Calculated properties

reaction Ru(dmbd)(CO)3* + O* → Ru(CO)3* + CH3C(CH2)C(CH3)CH2O* on Ru(10-15), dmbd: 2,3-dimethylbutadiene; optB88-vdW//rev-vdW-DF2 (remark: the same calculation in rev-vdW-DF2 missed its lab check; only an estimate, as no saddle converged); activation energy E_a (reference: reactants adsorbed separately): 2.38 eV
aqueous-phase [CeCl₂(OH)(H₂O)₅], dodecahedral, doublet; ωB97M-V/SMD//B3LYP-D4 with no outer waters; HOMO eigenvalue: -8.494 eV; LUMO level (possibly a diffuse orbital): 0.368 eV; solvation energy ΔE_solv in implicit solvent: -211.0 kJ/mol; net dipole moment: 12.56 D